Calculated properties

As5 Bi3 Se12 (Pm)
functional: DFT-HSE06
average distance between Bi and its 7 nearest neighbours: 3.099 Å
average distance between As and its 7 nearest neighbours: 3.015 Å